DFT results

At the PET-MAD-S 1.6 (machine-learned potential) level, Hf2TiRh3 in P4/mmm, no. 123 shows a polycrystalline shear modulus in the Voigt-Reuss-Hill approximation of 30.41 GPa, an E_Hill of 85.89 GPa, an elastic stiffness constant C11 of 176.7 GPa, an elastic stiffness constant C12 of 148.1 GPa, an elastic stiffness constant C13 of 151.0 GPa and an elastic stiffness constant C33 of 229.3 GPa.